First-principles data

formula & symmetry & system & method & remark & E_surf [J m-2] \\
\hline
BaOs2Si2 & Pnma, #62 & (111)-oriented surface & r2SCAN & - & 1.04 \\
ScMoC2 & P63/mmc, #194 & (20-23)-oriented surface & r2SCAN & - & 2.22 \\
aluminum monoxycarbide & I-42d, #122 & (110)-oriented surface & r2SCAN+rVV10 & - & 2.24 \\
SbAs & P63mc & (0001) surface & r2SCAN+D4 & - & 0.18 \\
ZrF4·3H2O & P-1, #2 & (01-1)-oriented surface & r2SCAN+rVV10 & - & 0.35 \\
Al2BiAs & I-42d, #122 & (211)-oriented surface & r2SCAN+rVV10 & - & 0.80 \\
sodium metavanadate & R3c, #161 & (01-12)-oriented surface & r2SCAN+rVV10 & - & 0.75 \\
WMoS4 & P-6m2 & (10-15) surface & r2SCAN+rVV10 & may be polar & 1.26 \\
Mg2SnN & P63/mmc, #194 & (0001)-oriented surface & r2SCAN & - & 0.77 \\
lead fluorosilicate & P-1, #2 & (-112)-oriented surface & r2SCAN+rVV10 & - & 0.46 \\
V3ON & R-3, #148 & (10-11)-oriented surface & r2SCAN & - & 1.82 \\
NaPd3Hg5 & Aem2, #39 & (010)-oriented surface & r2SCAN & - & 0.54 \\
Sn2GeO6 & P42/mnm & (100) surface & r2SCAN & - & 1.31 \\
C10H17 & P-1, #2 & (120)-oriented surface & r2SCAN+rVV10 & - & 0.10 \\
Ca2TiO4 & I4/mmm & (101) surface & r2SCAN & perhaps lowered by a distortion & 0.97 \\
Al4SiTe4 & I-4, #82 & (121)-oriented surface & r2SCAN & - & 0.56 \\